DFT results

Within MS2, TiPdAl₅ (P4/mmm) is found to have a density of states within about 0.2 eV of the Fermi level of 0.476 states/eV per atom. MgLa3N (Pm-3m) was studied in PBEsol, where its density of states within about 0.2 eV of the Fermi level equals 0.886 states/eV per atom, its shear modulus (Hill average) equals 36.38 GPa, its Young's modulus (Hill average) equals 91.15 GPa, its elastic constant C11 equals 117.7 GPa, its elastic constant C12 equals 33.29 GPa and its elastic constant C44 equals 32.94 GPa. MgZn₂Al₃ (Cmmm) (constrained to the MgZn₂Ga₃ lattice) was studied in HSE06, where its density of states within about 0.2 eV of the Fermi level equals 0.319 states/eV per atom. Within OFR2, V2WSi6 (C222) is found to have a density of states within about 0.2 eV of the Fermi level of 0.442 states/eV per atom. LaZr₃ (Cmmm) was studied in HSE06, where its density of states within about 0.2 eV of the Fermi level equals 1.124 states/eV per atom and its mean Fermi velocity equals 4.206 10⁵ m/s. Within HSE06, Ti₆ZnSn₂ (P6̄2m) is found to have a density of states within about 0.2 eV of the Fermi level of 0.667 states/eV per atom. Hf2NbS3Te3 (P3m1) was studied in r²SCAN+rVV10, where its density of states within about 0.2 eV of the Fermi level equals 0.465 states/eV per atom, its shear modulus (Hill average) equals 22.41 GPa, its Young's modulus (Hill average) equals 54.78 GPa, its elastic constant C11 equals 102.2 GPa, its elastic constant C12 equals 21.54 GPa and its elastic constant C13 equals 10.48 GPa. AgCuAl (P3̄m1) was studied in HSE06, where its density of states within about 0.2 eV of the Fermi level equals 0.169 states/eV per atom. YNiIn (P-62m) was studied in PBEsol, where its density of states within about 0.2 eV of the Fermi level equals 0.800 states/eV per atom. infinite-layer CaCuO₂ (ε = +1.5% along [110], all other strain components zero) was studied in PBEsol, where its density of states within about 0.2 eV of the Fermi level equals 0.179 states/eV per atom, its mean Fermi velocity equals 6.606 10⁵ m/s, its energy relative to the unstrained cell equals 2.842 meV/atom and its uniaxial stress, positive in tension equals 5.245 GPa. Zr₂TiFe₃ (R3̄m) was studied in PBEsol+SOC, where its density of states within about 0.2 eV of the Fermi level equals 0.831 states/eV per atom and its largest orbital moment on one atom, in size equals 0.046 μB. TiTaCoAl5 (P4/mmm) was studied in WC (remark: not the ground state), where its density of states within about 0.2 eV of the Fermi level equals 0.792 states/eV per atom, its spin polarisation near the Fermi level equals -10.34 % and its largest spin moment on one atom equals 1.316 μB. Within MS2, Ti₄AuGaC₂ (P6̄m2) (remark: doubtful: the average over energy may be far from the value at the Fermi level itself, and can even change the other way) is found to have a density of states within about 0.2 eV of the Fermi level of 0.602 states/eV per atom. Within LDA, Li₂PdGa (F4̄3m) is found to have a density of states within about 0.2 eV of the Fermi level of 0.364 states/eV per atom and a mean Fermi velocity of 8.509 10⁵ m/s. ZrNi₆Al (P4/mmm) ((110)-plane biaxial strain: -3%) was studied in r²SCAN, where its density of states within about 0.2 eV of the Fermi level equals 0.638 states/eV per atom, its energy relative to the unstrained cell equals 23.33 meV/atom and its mean in-plane stress, positive in tension equals -10.65 GPa. Within r²SCAN, AuZn₅ (P6̄2m) is found to have a density of states within about 0.2 eV of the Fermi level of 0.160 states/eV per atom.